{"compound": "β-Ga2O3(010) (clean, reconstructed surface)", "system": "recoil ejection of Ga from the surface, one trajectory, Ga atom with 4 Ga-O bonds to the surface, 0.29 Å down from the highest atom, given 15.52 eV at 25° from the outward surface normal, random unshadowed azimuth, cell area 1.37 nm², T = 0 K", "method": "r²SCAN molecular dynamics", "magnetic moment within the Ga's atomic spheres (at 9.76 fs) [μB]": 0.00, "magnetic moment within the Ga's atomic spheres (at 19.12 fs) [μB]": 0.21, "magnetic moment within the Ga's atomic spheres (at 29.64 fs) [μB]": 0.22, "magnetic moment within the Ga's atomic spheres (at 41.08 fs) [μB]": 0.02, "magnetic moment within the Ga's atomic spheres (at 55.33 fs) [μB]": 0.00, "magnetic moment within the Ga's atomic spheres (at 68.4 fs) [μB]": 0.00}
{"compound": "bare (110)-oriented GaP surface", "system": "recoil ejection of Ga from the surface, one trajectory with 7.103 eV imparted along the outward normal to Ga lying 0.60 Å below the uppermost atom and held to the surface by 3 Ga-P bonds, 1.25 nm² surface cell at 0 K", "method": "r²SCAN molecular dynamics", "magnetic moment within the Ga's atomic spheres (at 13.39 fs) [μB]": 0.00, "magnetic moment within the Ga's atomic spheres (at 24.66 fs) [μB]": 0.00, "magnetic moment within the Ga's atomic spheres (at 40.1 fs) [μB]": 0.01, "magnetic moment within the Ga's atomic spheres (at 54.31 fs) [μB]": 0.00, "magnetic moment within the Ga's atomic spheres (at 72.34 fs) [μB]": 0.00, "magnetic moment within the Ga's atomic spheres (at 91.89 fs) [μB]": 0.00}
{"compound": "reconstructed variant of OH-bearing amorphous InGaZnO4", "system": "recoil ejection of Ga from the surface, one trajectory with 16.41 eV imparted along the outward normal to Ga lying 1.74 Å below the uppermost atom and held to the surface by 4 Ga-O bonds, 1.16 nm² surface cell at 0 K", "method": "r²SCAN molecular dynamics", "remark": "a learned potential made the glass", "magnetic moment within the Ga's atomic spheres (at 70.52 fs) [μB]": 0.01, "magnetic moment within the Ga's atomic spheres (at 87.02 fs) [μB]": 0.01, "magnetic moment within the Ga's atomic spheres (at 105.02 fs) [μB]": 0.02, "magnetic moment within the Ga's atomic spheres (at 124.52 fs) [μB]": 0.07, "magnetic moment within the Ga's atomic spheres (at 148.52 fs) [μB]": 0.12}